DFT results

* alpha-quartz silica (P3₂21, trigonal), Siᵢ defect, net spin moment: 0 μB for charge +2, 1 μB for charge +1, metastable defect configuration for charge +1: DFT-HSE06 (remark: such energies were too low in their lab check) Eem for electron capture at q = +2 (vertical, if radiative) 1.08 eV, vertical optical ionization energy, electron to the conduction band, initial charge state +1 4.29 eV, vertical optical emission energy, defect to valence band, charge +1 before capture 3.53 eV, vertical photoionization energy for hole emission from charge state +2 6.75 eV
* amorphous indium gallium zinc oxide with an atomic ratio of In:Ga:Zn = 1:3:6, O atom (bonded to 1 In, 1 Ga and 1 Zn; 2.58 Å from the defect) at an O vacancy (charge 0; the missing O was bonded to 2 Ga and 1 Zn; nearest metals Ga at 1.3 Å, Ga at 1.3 Å, Zn at 3.0 Å, Zn at 3.0 Å and Zn at 3.5 Å): DFT-r2SCAN (remark: not checked against measurements; a learned potential made the glass; includes a lasting rearrangement of the glass; with the core hole its sign may differ) initial-state O 1s core-level binding energy shift relative to the O average in the defect-free film -0.36 eV, defect-induced initial-state shift in the O 1s binding energy of the same atom -0.17 eV
* bare (100) face of TiN, reaction RuO4 → RuO4* (between the inhibitors) at a full inhibitor layer of acetylacetone (enol) (bound by Hacac → C5H7O2* + ½ H2; 3.4 per nm²), slab cell with a surface area of 1.78 nm²: optB88-vdW//r2SCAN+rVV10 (remark: not checked against measurements; other bonds change too) reaction energy from the separated reactants to the adsorbed products -2.87 eV
* Br in place of one Si atom 0.6 Å below the Si-terminated C54-TiSi2(111) surface, axes a < b < c, Br relaxes off the site: rev-vdW-DF2 (remark: this method missed its lab check on pure metals; the clean surface is partly reconstructed) substitutional formation energy E_f (μ_Br from gaseous HBr minus 1/2 H₂, μ_Si from bulk solid Si) -0.90 eV, segregation energy E_seg with respect to the same type of site at a depth of 4.4 Å (negative if this site is favoured) -2.93 eV
* otherwise hydrogen-saturated 2×1 silicon (001) surface, band of the symmetric stretch of H bonded to B and Si (mixed with the antisymmetric stretch of H bonded to B and Si; one mode per cell) at the reacting site after the step B2H6(g) → BH3* + BH3(g) (at the two atoms of one dimer (bare Si and bare Si)), A_cell = 2.4 nm²: r2SCAN+rVV10 (remark: the product may have lower forms) harmonic frequency 1730 cm-1, harmonic frequency with H replaced by D 1245 cm-1
* interstitial N₂ in a-InGaZnO with In:Ga:Zn = 2:1:3, average over void-adjacent sites, EF = EC, referenced to gas-phase N₂: HISS (remark: a learned potential made the glass; not checked against measurements; without dispersion) formation energy of the defect in the 0 charge state 1.69 eV
* oxygen vacancy near the HfO₂/Si(001) interface, HfO₂ on the top face of Si(001), site bonded to 1 Hf plus 2 Si in the amorphous HfO₂, 0.3 Å from interface 1: DFT-HSE06 (remark: one site in one model; this method missed its lab check) isotropic HFCC (29Si) of the atom with the largest spin population, charge state +1 -291.1 MHz
* amorphous InGaZnO4 (cooled at 3 K/ps), O atom (of a hydroxyl; neighbours Zn at 2.11 Å (which has 5 O), In at 2.24 Å (6 O), Zn at 2.48 Å (5 O); H at 0.988 Å; 0.99 Å from the defect) at interstitial H (charge -1; as a hydroxyl; nearest metals In at 2.5 Å, In at 2.5 Å, In at 2.7 Å, Zn at 2.8 Å and Zn at 2.8 Å): LAK ΔSCF on r2SCAN geometries (remark: a learned potential made the glass; it may ionize in a larger cell; metals trap two of the electrons, and in HSE06 such forms are almost never as stable as charge +1; includes a lasting rearrangement of the glass; without the cell's charged background, about 0.2 eV higher per unit of positive charge) O 1s BE shift vs. mean O BE of the defect-free film 0.55 eV
* C dangling bond (three Si back bonds) near the interface of SiO₂ with the polar faces of 4H-SiC, 0.8 Å into the 4H-SiC from interface 2, the C face, (000-1), of 4H-SiC against SiO2, total charge 0, reaction: C• + HF → C-F + H: r2SCAN + harmonic transition-state theory (remark: one path at one site in one model; only H's modes are counted; no tunnelling; not checked against measurements) kf,H/kf,D at 125 °C 6.4, kf,H/kf,D at 400 °C 2.9, hydrogen-to-deuterium isotope effect on the backward reaction rate at 125 °C 1.3, hydrogen-to-deuterium isotope effect on the backward reaction rate at 400 °C 1.4
* amorphous indium gallium zinc oxide with an atomic ratio of In:Ga:Zn = 5:1:3, O atom (bonded to 3 In and 1 Zn; 3.47 Å from the defect) at an O vacancy holding two H (charge +2; as one H on metal and a hydroxyl; the missing O was bonded to 3 In and 1 Zn; nearest metals In at 2.1 Å, In at 2.1 Å, In at 2.6 Å, Zn at 2.7 Å and In at 3.6 Å): LAK on r2SCAN geometries (remark: such values missed their lab check; a learned potential made the glass; includes a lasting rearrangement of the glass) ¹⁷O quadrupole coupling constant (C_Q) -2.44 MHz
* SiH₃SiH₂SiH₂ adsorbate on NbSi₂(10-12), Si-terminated: optB88-vdW//rev-vdW-DF2 (remark: the same calculation in rev-vdW-DF2 missed its lab check; some starts fell apart, so it may be short-lived) formation energy relative to SiH₄(g) and H₂(g) -1.41 eV
* second intermediate in the aqueous cleavage of the Si-Si bond of Si(SiH3)F2-SiH3 (a cluster model of silicon) by water (helped by HF), 3 further explicit waters, etchant at 1 mol/L, associative path; at this point: with the bond broken and a new group on the center: ωB97M-V/SMD//B3LYP-D4 IAO-derived charge of the silicon center 1.61 e, net atomic charge of the leaving Si from IAO population analysis -0.17 e, Wiberg bond order of the new Si–O bond 0.81
* wurtzite aluminum nitride (P6₃mc, hexagonal), Pd_Al defect, most favourable atomic arrangement for each defect charge: DFT-HSE06 (remark: not checked against measurements) ΔEf (q = -1, EF = E_VBM) at a hydrostatic volume change ΔV/V0 = -1.5% 167 meV, ΔEf (q = -1, EF = E_VBM) at a hydrostatic volume change ΔV/V0 = +1.5% -164 meV, ΔE_form (+2% biaxial strain, (001) plane, q = -1, EF at VBM) -573 meV, formation enthalpy change of the defect in charge state -1 with uniaxial loading along [100] to -1% strain, preferred orientation, Fermi energy at the valence-band edge 72 meV, formation enthalpy change of the defect in charge state -1 with uniaxial loading along [100] to +1% strain, preferred orientation, Fermi energy at the valence-band edge -138 meV
* rutile TiO₂ supercell (8 formula units) containing 1 oxygen vacancy and 2 Ga substituting for Ti, (110) film, biaxial strain ε = +2%, minimum-energy configuration among those sampled, P1: r2SCAN+rVV10 (remark: not checked against measurements; for one orientation of the dopants) average bond length at the Ga sites 1.940 Å, shortest Ga bond length 1.880 Å, effective coordination number (ECN) of gallium 4.9, maximum Ga displacement from the ideal position 0.37 Å, average bond length at the Ti sites 1.943 Å, shortest Ti bond length 1.760 Å
* Mo(110), with half a layer of O in threefold hollows (2×1), surface Mo atom (bonded to 2 O and 10 Mo, and to C of the adsorbate; 1.0 Å below the adsorbate-free surface's top heavy atom) beside reacted HfCp2Me2 (split into C11H13Hf (on O) and CH3 (on Mo)), coverage 0.89 per nm²: RPBE ΔSCF on r2SCAN+rVV10 geometries (remark: its lab check passed, but had no case like this; other products may be lower) Mo 3d5/2 XPS peak position on a Fermi-referenced binding-energy scale calibrated with one measured line 228.31 eV, ΔBE(Mo 3d5/2) vs. the substrate peak 0.41 eV
* bare W(110) versus amorphous Si₃N₄ with 4.3 NH₂ and 4.3 NH per nm², initial uptake of bis(diethylamino)silane with no inhibitor, partial pressure of the precursor: 10 Pa: transition-state theory on optB88-vdW//r2SCAN+rVV10 (no better than guessing on published processes) (remark: r2SCAN+rVV10 missed its lab check on sticking probabilities; first steps on ideal surfaces, not a film's selectivity; one patch of a glass that a learned potential made; the slab has a lower form; this approach missed its lab check on selectivity; uptake on W(110) may be too high) log10 of the ratio of the uptake rate on W(110) to that on Si₃N₄ at 150 °C 11.4, log10 of the ratio of the uptake rate on W(110) to that on Si₃N₄ at 250 °C 10.7, log10 of the ratio of the uptake rate on W(110) to that on Si₃N₄ at 350 °C 10.1